Calculated properties

When CNH* → CN* + H* on Si/Ti-terminated Ti5Si3(0001) is calculated with RPBE//rev-vdW-DF2 (remark: its magnetic state may differ from rev-vdW-DF2's; the program warned about an electronic state), the forward activation barrier from the adsorbed reactant is 0.92 eV.